Compound  System  Functional  Remark  Minimum N–Al bond length [Å]  Length of the longest nitrogen–aluminum bond [Å]  r(N_surf–Ta_ads) [Å]
clean AlN(10-10)  surface N atom (bonded to 2 Al, and to Ta of the adsorbate; 0.3 Å above the adsorbate-free surface's top heavy atom) beside reacted TaCl5 (split into Cl4Ta (on Al and N) and Cl (on Al)), areal coverage of 1.08 per square nanometer  r2SCAN+rVV10  other products may be lower  1.91  1.99  1.86